crystal; symmetry; system; functional; computed Eg [eV]; measured
Fe3Ge2; R-3m; -; PBEsol+DMFT; 0.00; -
L21 GaNi₂V; -; (110) surface plane, 8.1 Å film; mBEEF; 0.00; -
Cl₆HgPt; C2/m; 2D slab, 2 layers; HSE06+D3; 2.53; -
Cu3Sc3SiSe8; P-4; -; HSE06; 2.27; -
ordered In₀.₂₅Ga₀.₇₅; I4/mmm; (100) surface plane, 4.1 Å film; HSE06; 0.00; -
Ag₆CsRbSe₄; Cm; -; HSEsol; 0.82; -
AgCu₉; C2/m; (010) surface plane, 3.6 Å film; HISS; 0.00; -
Cl₈GeSn₂; P2₁/c; -; r2SCAN+rVV10; 1.82; -
Ag₂In; Cmcm; (001) surface plane, 12.0 Å film; OFR2; 0.00; -
Pb3Sn2Se5; R-3m; (11-20) surface, 4.3 Å film; MVS; 1.80; -
Ga5As3Sb2; I-4m2; -; HISS; 1.13; "GaAs0.6Sb0.4 (alloy, F-43m): band gap 0.95 eV (298 K, E0 transition; flash-evaporated films and bulk samples, optical measurement)"
double perovskite Ca₂O₆SbSc; -; (010) surface plane, 5.6 Å film; HISS+SOC; 4.86; -